First-principles data

formula; symmetry; method; conduction-band effective mass [mₑ]
Ba2Sr2AsSe2I; P2/m; TASK; 0.44